DFT results

According to DFT (r2SCAN), the iridium ruthenium oxide IrRuO3 (Pm-3m) (remark: doubtful: two programs disagree under PBEsol) has a ρ of 9.688 g/cm3.
According to rev-vdW-DF2, SnReS2Se2 (P-3m1) has a ρ of 6.740 g/cm3, a mean distance to the closest neighbouring atom of 2.563 Å, an a-axis length of 3.610 Å, a unit-cell edge length c of 11.50 Å and a Re-site bond length averaged over the 6 nearest neighbours of 2.548 Å.